First-principles data

Q: What does HSE06 hybrid DFT give for Sr₆Cu₂AuBi₃ [Immm, #71] (remark: doubtful)?
A: The directionally averaged hole effective mass (harmonic mean) is 0.113 mₑ.

Q: What does r2SCAN meta-GGA give for NaLiSn₂I₆ [R3, #146]?
A: The directionally averaged hole effective mass (harmonic mean) is 0.404 mₑ, the G_VRH is 5.09 GPa, the Hill-averaged Young's modulus is 13.09 GPa, the second-order elastic constant C11 is 15.57 GPa and the second-order elastic constant C12 is 7.49 GPa.